DFT results

Calculations on MgV2O5 [Cmcm] (double counting: following, kelvin: 600) with r²SCAN+DMFT at 600 K, paramagnetic yield a paramagnet's largest lasting local moment along one axis by DMFT of 1.01 μB and a largest instantaneous local moment along one axis by DMFT of 1.57 μB.